crystal, space group, case, method, remark, formation energy from the elements [eV per atom], experiment
monoclinic Fe2CoPt8, C2/m, -, BEEF-vdW, doubtful: it includes the strain energy of another functional's geometry, -0.13, -
Ir4CuZnGa2, P4/mmm, -, DFT (PBEsol), -, -0.23, -
Ti3Mo2C2N3, R3m, -, rSCAN, doubtful: it includes the strain energy of another functional's geometry, -1.03, -
C5H5NO3, P-1, -, rVV10, -, -0.42, -
hexagonal Mn2CSb, P63/mmc, -, hybrid DFT (HSE06), doubtful, 0.27, -
orthorhombic RbAuS2, Cmcm, -, MACE-MPA-0 (machine-learned potential), doubtful: it relaxed to a cell whose proportions differ from the given one's by over 8%, -0.57, -
tetragonal Cs2Sr2PAs, P4mm, -, DFT (r2SCAN), -, -0.96, -
GaGeSb, P-3m1, -, hybrid DFT (HSE06), doubtful: it includes the strain energy of another functional's geometry, -0.08, -
cubic MnCu2Ga, Fm-3m, initialized in the I4/mmm phase, DFT (LDA), -, 0.06, -
triclinic ordered Pd5Se0.5S3.5, P1, -, DFT (r2SCAN), -, -0.35, -
cubic Fe3Zn, Fm-3m, -, DFT (PBEsol), -, 0.06, -
hexagonal NbSi2, P6/mmm, -, DFT (LDA), -, -0.13, NbSi2 (P6222): formation enthalpy = -32.1 kcal/mol (298 K)